Calculated properties

Crystal; Symmetry; Case; Theory; Remark; Result; experimental value
Sc₂BiSbTe₆; -; sheet; r2SCAN; -; "unit-cell edge length a 4.262 Å; unit-cell edge length b 7.383 Å; height difference Δz between the highest and lowest atoms 7.154 Å"; -
rhombohedral Ca₄PdO₆; R3̄c; nitrogen substituting for oxygen (N_{O}), 1 of 24 replaced; HSE06; -; "unit-cell edge length a 9.277 Å; length of lattice vector c 11.21 Å; avg. dopant–NN distance 1.963 Å; per-atom volume change ΔV/V0 0.399 %"; -
orthorhombic MgLa₂Zn₃In₄; C222; germanium substituting for indium (Ge_{In}) (site 2 of 3), 1 of 12 replaced; r2SCAN; -; "unit-cell edge length a 6.347 Å; unit-cell edge length b 6.363 Å; length of lattice vector c 11.59 Å; average distance from the dopant site to its 4 nearest neighbors 2.667 Å; per-atom volume change ΔV/V0 -0.912 %"; -
orthorhombic CoNiSi₄; Pmmn; palladium substituting for cobalt (Pd_{Co}), 1 of 4 replaced; r2SCAN; -; "unit-cell edge length a 3.808 Å; unit-cell edge length b 5.362 Å; length of lattice vector c 7.646 Å; average distance from the dopant site to its 8 nearest neighbors 2.439 Å; per-atom volume change ΔV/V0 3.007 %"; -
hexagonal BaPt; P6₃/mmc; aluminum substituting for platinum (Al_{Pt}), 25% Al-doped; r2SCAN; -; "unit-cell edge length a 5.405 Å; length of lattice vector c 5.085 Å; average distance from the dopant site to its 2 nearest neighbors 2.421 Å; per-atom volume change ΔV/V0 5.671 %"; -
In3Ga2AlAs6; P1; P substituting for As (site 1 of 3), 1 in 18; r2SCAN; -; "unit-cell edge length a 5.862 Å; unit-cell edge length b 7.211 Å; length of lattice vector c 8.316 Å; average distance from the dopant site to its 4 nearest neighbors 2.482 Å; per-atom volume change ΔV/V0 -0.607 %"; -
hexagonal SrAg₃Ga₂; P6/mmm; -; r2SCAN; -; "unit-cell edge length a 5.803 Å; length of lattice vector c 4.291 Å"; -
NbRhCo4; F-43m; -; PBEsol; -; unit-cell edge length a 6.596 Å; -
monoclinic In₄GaAl₃P₈; Pm; -; r2SCAN; -; "unit-cell edge length a 6.964 Å; unit-cell edge length b 4.021 Å; length of lattice vector c 13.37 Å"; -
monoclinic In₂GaAlP₄; Pm; arsenic substituting for phosphorus (As_{P}) (site 3 of 8), 1 of 16 replaced; r2SCAN; -; "unit-cell edge length a 6.992 Å; unit-cell edge length b 4.022 Å; length of lattice vector c 13.34 Å; average distance from the dopant site to its 4 nearest neighbors 2.509 Å; per-atom volume change ΔV/V0 0.662 %"; -
trigonal Zr₃Ta₂AlC₂; P3m1; -; r2SCAN; -; "unit-cell edge length a 3.194 Å; length of lattice vector c 15.03 Å"; -
PuH3; P63/mmc; C substituting for H (9-fold site), 16.7% C; PBEsol; not the ground state; "unit-cell edge length a 3.545 Å; length of lattice vector c 6.038 Å; average distance from the dopant site to its 9 nearest neighbors 2.272 Å; per-atom volume change ΔV/V0 -14.05 %"; -
orthorhombic lanthanum ferrite; Pnma; arsenic substituting for oxygen (As_{O}) (5-fold site), 1 of 24 replaced; PBEsol; -; "unit-cell edge length a 5.440 Å; unit-cell edge length b 7.849 Å; length of lattice vector c 5.475 Å; average distance from the dopant site to its 2 nearest neighbors 2.202 Å; per-atom volume change ΔV/V0 5.023 %"; -
rhombohedral Mg₆PSe₅; R3m; two widely spaced dopants; r2SCAN; -; "unit-cell edge length a 8.350 Å; length of lattice vector c 31.23 Å; shortest P···P pair distance d_min 5.928 Å"; -
hexagonal TaNb₃C₂N₂; P6̄m2; -; r2SCAN; -; "unit-cell edge length a 3.032 Å; length of lattice vector c 10.95 Å; ρ_calc 9.746 g/cm3; mean nearest-neighbor separation 2.197 Å; min. internuclear distance 2.183 Å"; -
trigonal W₃SnS₇Se; P3m1; arsenic substituting for sulfur (As_{S}) (site 7 of 7), 1 of 21 replaced; r²SCAN+rVV10; -; "unit-cell edge length a 3.298 Å; length of lattice vector c 24.83 Å; average distance from the dopant site to its 3 nearest neighbors 2.547 Å; per-atom volume change ΔV/V0 0.188 %"; -
monoclinic Ru₂GaB; C2/c; copper substituting for ruthenium (Cu_{Ru}), 1 of 12 replaced; r2SCAN; -; "unit-cell edge length a 2.955 Å; unit-cell edge length b 10.88 Å; length of lattice vector c 5.875 Å; average distance from the dopant site to its 3 nearest neighbors 2.198 Å; per-atom volume change ΔV/V0 -0.088 %"; -
orthorhombic In₇P₃As₃Sb; Imm2; tellurium substituting for phosphorus (Te_{P}) (site 2 of 3), 1 of 6 replaced; r2SCAN; -; "unit-cell edge length a 4.362 Å; unit-cell edge length b 4.353 Å; length of lattice vector c 43.02 Å; average distance from the dopant site to its 4 nearest neighbors 2.900 Å; per-atom volume change ΔV/V0 3.594 %"; -
hexagonal Ta₂CoAl₃; P6₃/mmc; -; PBEsol; -; "unit-cell edge length a 5.063 Å; length of lattice vector c 7.769 Å; ρ_calc 9.661 g/cm3; mean nearest-neighbor separation 2.563 Å; min. internuclear distance 2.432 Å"; -
ReB2-type ruthenium diboride; -; -; r2SCAN; -; "unit-cell edge length a 2.916 Å; length of lattice vector c 7.240 Å; ρ_calc 7.642 g/cm3; mean nearest-neighbor separation 1.962 Å; min. internuclear distance 1.848 Å"; RuB2 (Pmmn): density = 7.567 g/cm³ (X-ray)
2H-tungsten disulfide; P6₃/mmc; selenium substituting for sulfur (Se_{S}), 1 of 16 replaced; r²SCAN+D3(BJ); -; "unit-cell edge length a 3.175 Å; length of lattice vector c 12.47 Å; average distance from the dopant site to its 3 nearest neighbors 2.522 Å; per-atom volume change ΔV/V0 0.937 %"; -
orthorhombic CsAuZnSe₂; Cmme; aluminum substituting for zinc (Al_{Zn}), 12.5% Al-doped; r2SCAN; -; "unit-cell edge length a 6.320 Å; unit-cell edge length b 13.76 Å; length of lattice vector c 6.748 Å; average distance from the dopant site to its 4 nearest neighbors 2.422 Å; per-atom volume change ΔV/V0 0.190 %"; -
rhombohedral ScTl₂InBr₆; R3; selenium substituting for bromine (Se_{Br}) (site 2 of 2), 1 of 18 replaced; HSE06; -; "unit-cell edge length a 7.938 Å; length of lattice vector c 20.14 Å; per-atom volume change ΔV/V0 -3.054 %"; -
BaGaTaO5; C2/c; Cd substituting for Ga, 1 in 4; r2SCAN; -; "unit-cell edge length a 7.133 Å; unit-cell edge length b 9.571 Å; length of lattice vector c 7.649 Å; average distance from the dopant site to its 4 nearest neighbors 2.134 Å; per-atom volume change ΔV/V0 3.207 %"; -